First-principles data

1. Cl on an outer site of N in free-standing monolayer MoSi2N4: dielectric-dependent range-separated hybrid r²SCAN (remark: such values missed their lab check) (0/−1) level relative to the valence band maximum 2.00 eV, (0/−1) level's depth below the conduction band minimum 0.85 eV, charge-state transition energy E(0/-1) on the absolute vacuum scale -4.03 eV
2. (010) YF3 surface, reaction Y(PMe3)* + 3 F* → Y vacancy + YF3(PMe3)(g) at a top Y atom (originally bonded to 8 F), surface area of 1.66 nm² per cell: HSE06-D3(BJ)//r²SCAN+rVV10 (remark: not checked against measurements) E_des of the etch product 5.85 eV